Calculated properties

Task: estimate the r2SCAN meta-GGA result for Fe₂Pd₄CuPt [Cmmm, No. 65] (under an applied pressure of 16 GPa).
Answer: total magnetic moment per atom 0.99 μB per atom

Task: estimate the r2SCAN+SOC result for CoB [P-6m2] (on the lattice of RuB).
Answer: total magnetic moment per atom 0.50 μB per atom